Simulation summary

Task: estimate the MACE-MPA-0 (machine-learned potential) result for ordered RuGa0.5Al0.5 (P4/mmm, No. 123).
Answer: elastic stiffness c44 104.1 GPa, Poisson's ratio νH in the Hill approximation 0.268, polycrystalline longitudinal elastic wave velocity vl 6.092 km/s, transverse acoustic velocity vT in polycrystalline form 3.431 km/s and elastic-constant Debye temperature TD 473.6 K

Q: What does PET-MAD-S 1.6 (machine-learned potential) give for Al8PAs3Sb4 (R3m, No. 160)?
A: The elastic stiffness c44 is 31.35 GPa, the Poisson's ratio νH in the Hill approximation is 0.258, the HV (empirical estimate) is 5.169 GPa, the polycrystalline longitudinal elastic wave velocity vl is 5.215 km/s, the transverse acoustic velocity vT in polycrystalline form is 2.979 km/s and the elastic-constant Debye temperature TD is 333.6 K.

Task: estimate the PET-MAD-S 1.6 (machine-learned potential) result for CaZnSbH (R-3m, No. 166).
Answer: elastic stiffness c44 30.98 GPa, Poisson's ratio νH in the Hill approximation 0.216, polycrystalline longitudinal elastic wave velocity vl 4.383 km/s, transverse acoustic velocity vT in polycrystalline form 2.637 km/s and elastic-constant Debye temperature TD 315.9 K

Task: estimate the PET-OMat-S (machine-learned potential) result for Ag2CoAl3 (P4/mmm).
Answer: elastic stiffness c44 26.29 GPa, Poisson's ratio νH in the Hill approximation 0.379, polycrystalline longitudinal elastic wave velocity vl 4.593 km/s, transverse acoustic velocity vT in polycrystalline form 2.031 km/s and elastic-constant Debye temperature TD 276.6 K

Q: What does MACE-MPA-0 (machine-learned potential) give for Pb2AsI (R3m, No. 160)?
A: The elastic stiffness c44 is 9.61 GPa, the Poisson's ratio νH in the Hill approximation is 0.335, the polycrystalline longitudinal elastic wave velocity vl is 2.394 km/s, the transverse acoustic velocity vT in polycrystalline form is 1.193 km/s and the elastic-constant Debye temperature TD is 122.1 K.

Task: estimate the PET-OMAD-S (machine-learned potential) result for CaCu2SiS4 (I-42m, No. 121).
Answer: elastic stiffness c44 24.52 GPa, Poisson's ratio νH in the Hill approximation 0.387, polycrystalline longitudinal elastic wave velocity vl 4.896 km/s, transverse acoustic velocity vT in polycrystalline form 2.099 km/s and elastic-constant Debye temperature TD 264.8 K

Task: estimate the MACE-MPA-0 (machine-learned potential) result for Nb5CN4 (P-6m2).
Answer: elastic stiffness c44 99.78 GPa, Poisson's ratio νH in the Hill approximation 0.328, polycrystalline longitudinal elastic wave velocity vl 8.279 km/s, transverse acoustic velocity vT in polycrystalline form 4.191 km/s and elastic-constant Debye temperature TD 627.5 K

Q: What does PET-MAD-S 1.6 (machine-learned potential) give for Ag3AuSe2 (silver gold selenide) (R32, No. 155)?
A: The elastic stiffness c44 is 3.23 GPa, the Poisson's ratio νH in the Hill approximation is 0.429, the polycrystalline longitudinal elastic wave velocity vl is 2.673 km/s, the transverse acoustic velocity vT in polycrystalline form is 0.940 km/s and the elastic-constant Debye temperature TD is 112.8 K.

Q: What does PET-MAD-S 1.6 (machine-learned potential) give for Pb4CdTeSe4 (I4/m, No. 87)?
A: The elastic stiffness c44 is 10.35 GPa, the highest Γ-point phonon frequency of the simulation cell is 130.9 cm-1, the Poisson's ratio νH in the Hill approximation is 0.311, the polycrystalline longitudinal elastic wave velocity vl is 2.970 km/s, the transverse acoustic velocity vT in polycrystalline form is 1.555 km/s and the elastic-constant Debye temperature TD is 167.8 K.

Q: What does HSE give for intermetallic Y3Fe2Hg (P4/mmm, No. 123) (remark: not the ground state; doubtful)?
A: The elastic stiffness c44 is 45.85 GPa, the Poisson's ratio νH in the Hill approximation is 0.263, the polycrystalline longitudinal elastic wave velocity vl is 4.016 km/s, the transverse acoustic velocity vT in polycrystalline form is 2.276 km/s and the elastic-constant Debye temperature TD is 262.0 K.

Q: What does PET-MAD-S 1.6 (machine-learned potential) give for In4Al2PAs5 (P3m1, No. 156)?
A: The elastic stiffness c44 is 25.39 GPa, the Poisson's ratio νH in the Hill approximation is 0.290, the HV (empirical estimate) is 4.600 GPa, the polycrystalline longitudinal elastic wave velocity vl is 4.596 km/s, the transverse acoustic velocity vT in polycrystalline form is 2.499 km/s and the elastic-constant Debye temperature TD is 280.0 K.

Task: estimate the PET-OMAD-S (machine-learned potential) result for Cs3KPt2H4 (P-4m2).
Answer: elastic stiffness c44 0.32 GPa and Poisson's ratio νH in the Hill approximation 0.392

Task: estimate the MACE-MPA-0 (machine-learned potential) result for intermetallic Mg3Sc4Al (P4/mmm, No. 123).
Answer: elastic stiffness c44 59.25 GPa, Poisson's ratio νH in the Hill approximation 0.260, polycrystalline longitudinal elastic wave velocity vl 6.169 km/s, transverse acoustic velocity vT in polycrystalline form 3.511 km/s and elastic-constant Debye temperature TD 413.6 K

Task: estimate the GGA-PBEsol result for IrGaGe (iridium gallium germanide) (F-43m, No. 216).
Answer: elastic stiffness c44 21.23 GPa, Poisson's ratio νH in the Hill approximation 0.439, polycrystalline longitudinal elastic wave velocity vl 4.002 km/s, transverse acoustic velocity vT in polycrystalline form 1.317 km/s and elastic-constant Debye temperature TD 173.5 K

Task: estimate the SevenNet-l3i5 (machine-learned potential) result for AuNiS2 (gold nickel sulfide) (R-3m, No. 166).
Answer: elastic stiffness c44 13.32 GPa, Poisson's ratio νH in the Hill approximation 0.393, polycrystalline longitudinal elastic wave velocity vl 4.147 km/s, transverse acoustic velocity vT in polycrystalline form 1.743 km/s and elastic-constant Debye temperature TD 225.7 K

Q: What does SevenNet-0 (machine-learned potential) give for intermetallic Ta2CrRu (P4/mmm, No. 123)?
A: The elastic stiffness c44 is 52.04 GPa, the Poisson's ratio νH in the Hill approximation is 0.408, the polycrystalline longitudinal elastic wave velocity vl is 4.838 km/s, the transverse acoustic velocity vT in polycrystalline form is 1.908 km/s and the elastic-constant Debye temperature TD is 258.4 K.

Task: estimate the GGA-PBEsol result for intermetallic HfCu2Zn (Fm-3m, No. 225).
Answer: elastic stiffness c44 74.14 GPa, Poisson's ratio νH in the Hill approximation 0.354, polycrystalline longitudinal elastic wave velocity vl 4.374 km/s, transverse acoustic velocity vT in polycrystalline form 2.081 km/s and elastic-constant Debye temperature TD 288.6 K

Task: estimate the SevenNet-0 (machine-learned potential) result for Nb2CuC (niobium copper carbide) (R-3m, No. 166).
Answer: elastic stiffness c44 61.41 GPa, Poisson's ratio νH in the Hill approximation 0.334, polycrystalline longitudinal elastic wave velocity vl 5.179 km/s, transverse acoustic velocity vT in polycrystalline form 2.587 km/s and elastic-constant Debye temperature TD 357.2 K

Task: estimate the GGA-PBEsol result for intermetallic BaLaCu4 (P6/mmm, No. 191).
Answer: elastic stiffness c44 18.38 GPa, unscreened plasma energy averaged over polarisation directions 4.018 eV, ωp (basal plane) 4.565 eV, c-axis unscreened plasma energy 2.599 eV, mean ρ0 × λ over crystal directions 16.33 10⁻¹⁶ Ω m² and basal-plane resistivity scaling figure of merit (ρ0λ) 13.41 10⁻¹⁶ Ω m²

Q: What does GGA-PBEsol give for AgGa2BiTe2 (I-4m2)?
A: The elastic stiffness c44 is 23.62 GPa, the Poisson's ratio νH in the Hill approximation is 0.333, the polycrystalline longitudinal elastic wave velocity vl is 3.258 km/s, the transverse acoustic velocity vT in polycrystalline form is 1.630 km/s and the elastic-constant Debye temperature TD is 174.1 K.

Q: What does PET-OMat-S (machine-learned potential) give for L10 TaIr?
A: The elastic stiffness c44 is 117.7 GPa, the Poisson's ratio νH in the Hill approximation is 0.330, the polycrystalline longitudinal elastic wave velocity vl is 4.529 km/s, the transverse acoustic velocity vT in polycrystalline form is 2.280 km/s and the elastic-constant Debye temperature TD is 301.2 K.

Task: estimate the GGA-PBEsol result for Mg2BeP2 (P3m1).
Answer: elastic stiffness c44 19.40 GPa, Poisson's ratio νH in the Hill approximation 0.327, polycrystalline longitudinal elastic wave velocity vl 6.731 km/s, transverse acoustic velocity vT in polycrystalline form 3.413 km/s and elastic-constant Debye temperature TD 439.0 K

Q: What does GGA-PBEsol give for NaMgCuF6 (sodium magnesium copper fluoride) (P312, No. 149)?
A: The elastic stiffness c44 is 17.31 GPa, the maximum local spin moment is 1.120 μB, the Poisson's ratio νH in the Hill approximation is 0.278, the polycrystalline longitudinal elastic wave velocity vl is 4.620 km/s, the transverse acoustic velocity vT in polycrystalline form is 2.562 km/s and the elastic-constant Debye temperature TD is 365.6 K.

Q: What does GGA-PBEsol give for intermetallic AgRhPdZn (F-43m, No. 216)?
A: The elastic stiffness c44 is 88.20 GPa and the Poisson's ratio νH in the Hill approximation is 0.411.

Task: estimate the MEAM (force field) result for intermetallic MoPd4 (I4/m, No. 87).
Answer: elastic stiffness c44 86.68 GPa, Poisson's ratio νH in the Hill approximation 0.373, polycrystalline longitudinal elastic wave velocity vl 5.010 km/s, transverse acoustic velocity vT in polycrystalline form 2.251 km/s and elastic-constant Debye temperature TD 307.8 K

Task: estimate the GGA-PBEsol result for intermetallic TaNi2In (Fm-3m, No. 225).
Answer: elastic stiffness c44 98.16 GPa, unscreened plasma energy averaged over polarisation directions 3.970 eV, mean ρ0 × λ over crystal directions 12.91 10⁻¹⁶ Ω m², Poisson's ratio νH in the Hill approximation 0.360, polycrystalline longitudinal elastic wave velocity vl 4.781 km/s and transverse acoustic velocity vT in polycrystalline form 2.233 km/s

Task: estimate the GFN1-xTB (tight binding) result for ordered InP0.75Sb0.25 (I-42m, No. 121).
Answer: elastic stiffness c44 21.87 GPa, Poisson's ratio νH in the Hill approximation 0.372, HV (empirical estimate) 2.666 GPa, polycrystalline longitudinal elastic wave velocity vl 4.172 km/s, transverse acoustic velocity vT in polycrystalline form 1.884 km/s and elastic-constant Debye temperature TD 208.0 K

Q: What does PET-OMat-S (machine-learned potential) give for intermetallic SrCo2In2 (I4/mmm, No. 139)?
A: The elastic stiffness c44 is 34.41 GPa, the Poisson's ratio νH in the Hill approximation is 0.285, the polycrystalline longitudinal elastic wave velocity vl is 3.814 km/s, the transverse acoustic velocity vT in polycrystalline form is 2.091 km/s and the elastic-constant Debye temperature TD is 251.7 K.

Task: estimate the PET-OMAD-S (machine-learned potential) result for ordered AlP0.8As0.2 (I-4m2, No. 119).
Answer: elastic stiffness c44 53.84 GPa, Poisson's ratio νH in the Hill approximation 0.279, HV (empirical estimate) 6.227 GPa, polycrystalline longitudinal elastic wave velocity vl 7.129 km/s, transverse acoustic velocity vT in polycrystalline form 3.946 km/s and elastic-constant Debye temperature TD 475.0 K

Q: What does GGA-PBEsol give for CdHg2Zn2Se5 (cadmium mercury zinc selenide) (I-4m2, No. 119)?
A: The elastic stiffness c44 is 26.04 GPa, the Poisson's ratio νH in the Hill approximation is 0.351, the polycrystalline longitudinal elastic wave velocity vl is 3.494 km/s, the transverse acoustic velocity vT in polycrystalline form is 1.672 km/s and the elastic-constant Debye temperature TD is 189.1 K.

Q: What does PET-OMAD-S (machine-learned potential) give for In2Al3As4Bi (R3m, No. 160)?
A: The elastic stiffness c44 is 22.95 GPa, the Poisson's ratio νH in the Hill approximation is 0.298, the polycrystalline longitudinal elastic wave velocity vl is 4.164 km/s, the transverse acoustic velocity vT in polycrystalline form is 2.234 km/s and the elastic-constant Debye temperature TD is 248.7 K.

Q: What does SevenNet-l3i5 (machine-learned potential) give for YTiPO (P4/nmm, No. 129)?
A: The elastic stiffness c44 is 26.60 GPa, the Poisson's ratio νH in the Hill approximation is 0.330, the polycrystalline longitudinal elastic wave velocity vl is 5.584 km/s, the transverse acoustic velocity vT in polycrystalline form is 2.814 km/s and the elastic-constant Debye temperature TD is 362.7 K.